formula  system  functional  remark  result
gas-phase reaction BBr3 + H2S → BBr2(SH) + HBr  -  CCSD(T)//PBE0-D3(BJ)  not checked against measurements; the barrier from the reactants' complex may be much higher  enthalpy of activation at 298 K (one step, relative to separated reactants) 74.1 kJ mol⁻¹
cubic boron phosphide  W_B defect, defect charge of -1  r2SCAN + T-matrix  not checked against measurements  phonon frequency at the scattering resonance 3.2 THz
gas-phase dissociative ionization e⁻ + Ir(hfac)(CO) → Ir(hfac)⁺ + CO + 2 e⁻  hfac: hexafluoroacetylacetonato  B2GP-PLYP-D3(BJ)//ωB97X-D3(BJ)  not checked against measurements  thermodynamic threshold (T = 0 K) 11.18 eV
Cu-for-Ru substitution at the Σ5 (310)[001] symmetric tilt grain boundary in RuAl of CsCl type  solute on the Ru site 2.5 Å away from the interface plane, boundary area of 0.84 nm² per solute atom  r²SCAN  not checked against measurements  segregation energy relative to a substitutional site in bulk RuAl (negative = favorable segregation) 0.35 eV
Au adatom on porous free-standing graphene lacking one six-atom ring, the 6 dangling-bond edge atoms each capped by one F  -  rev-vdW-DF2 on r2SCAN+rVV10 geometries  the same calculation in r2SCAN+rVV10 missed its lab check; a lower state that displaces an atom of the sheet isn't counted  E_sheet + E_free atom − E_sheet+atom at the most stable site 0.42 eV; energy at the most stable site relative to an adatom on the pristine sheet -0.04 eV
SiBr4 adsorbed on C49 TiSi2(021) with Si termination (a < c < b setting)  -  rev-vdW-DF2  this method missed its lab check on binding energies  ΔG_ads (harmonic approximation, 200 °C, 10 Pa) 0.83 eV; ΔG_ads (harmonic approximation, 300 °C, 10 Pa) 1.08 eV; ΔG_ads (harmonic approximation, 400 °C, 10 Pa) 1.33 eV
amorphous oxide of Ga and Zn in the atomic ratio 1:1  O vacancy holding one H (charge 0; as H on metal; the missing O was bonded to 1 Ga and 3 Zn; nearest metals Ga at 1.9 Å, Zn at 2.4 Å, Zn at 2.6 Å, Ga at 2.8 Å and Zn at 2.9 Å)  LAK on r2SCAN geometries  not checked against measurements; a learned potential made the glass; this form is never the stable one in HSE06  root-mean-square width of the entire electron spin resonance spectrum arising from indium, gallium and hydrogen hyperfine interactions 2.5 mT; overall ESR hyperfine broadening from In, Ga and H nuclei (standard deviation σ, single dominant nucleus excluded) 1.1 mT; spin participation ratio (as a fraction of a cell of about 160 atoms) 0.050
gas-phase reaction Hf(N(CH3)2)3Cp + cyclo[NHSiH2NHSiH2] → Hf(cyclo[NSiH2NHSiH2])(N(CH3)2)3 + CpH  second reactant: a molecular model of a silazane ring of two Si; surface modeled: silicon nitride  transition-state theory with Eckart tunneling on ωB97M-V//ωB97X-D3(BJ)  not checked against measurements; a structure keeps a stray imaginary mode  decadic logarithm of the fraction of reactive collisions in the infinite-pressure limit at 100 °C -20.6; decadic logarithm of the fraction of reactive collisions in the infinite-pressure limit at 200 °C -17.7; decadic logarithm of the fraction of reactive collisions in the infinite-pressure limit at 300 °C -15.8; decadic logarithm of the fraction of reactive collisions in the infinite-pressure limit at 400 °C -14.4